First-principles data

According to PBE, Y3FeCd3Sb2 (space group P-62m) has an E_f of -0.5 eV atom⁻¹.
At the r2SCAN level, rhombohedral F3Rb (space group R-3m, No. 166) shows an E_f of -1.6 eV atom⁻¹.
According to r2SCAN, monoclinic BaCdSb (space group C2/m, No. 12) has an E_f of -0.9 eV atom⁻¹.
At the r2SCAN level, tetragonal Ca2Si4Y (space group P-4m2, No. 115) shows an E_f of -0.6 eV atom⁻¹.
According to r2SCAN+rVV10, tetragonal P3RbZn4 (space group P4/mmm, No. 123) has an E_f of -0.4 eV atom⁻¹.
At the r2SCAN level, hexagonal Fe6LiP4 (space group P-6m2, No. 187) shows an E_f of -0.4 eV atom⁻¹.
At the r2SCAN level, tetragonal GaO4Os (space group P-42_1m, No. 113) shows an E_f of -1.5 eV atom⁻¹.
At the r2SCAN level, orthorhombic N3ScW (space group Pnma, No. 62) shows an E_f of -1.1 eV atom⁻¹.